A Zn atom (neighbours O at 1.89, 2.04, 2.04 and 2.14 Å; nearest metal Ga at 2.70 Å) in low-density a-InGaZnO4 (ρ = 4.75 g/cm³) (defect-free, quenched sample 8) was studied in LAK ΔSCF on r2SCAN geometries (remark: not checked against measurements; a learned potential made the glass), where its core-level Zn 2p binding-energy shift (relative to its element's mean in the defect-free film) equals 0.57 eV.